compound; symmetry; system; method; result
VPd2Zn; P4/mmm, No. 123; on the lattice of VNi2Zn; PBEsol; lowest q = 0 optical phonon frequency ν_opt (minus sign if imaginary) 149.4 cm^-1
AlB2P3; P3m1, No. 156; +0.75% uniaxial strain along [0001]; OFR2; "strain energy Es 0.697 meV atom⁻¹; uniaxial tensile stress (negative in compression) 2.229 GPa"
YAsO4; I41/a, No. 88; on the lattice of ScAsO4; evGW@r2SCAN; calculated energy band gap 8.58 eV
In5AlAs3Bi3; P3m1, No. 156; -3% uniaxial strain along [11-20]; r²SCAN; "a-axis length 4.506 angstrom; unit-cell parameter c 22.22 angstrom; theoretical density 6.311 g/cm³; mean distance to the closest neighbouring atom 2.663 angstrom; minimum first-shell coordination distance d_min of In 2.640 angstrom; distance from In to its farthest first-shell neighbor 2.917 angstrom"